Simulation summary

Compound & Space group & Case & Theory & Calculated band gap [eV] \\
\hline
SrCa2TeO6 & R-3 & - & QSGW & 7.07 \\
AlSiP & R3m & +0.75% biaxial strain parallel to (11-20) & LDA & 0.92 \\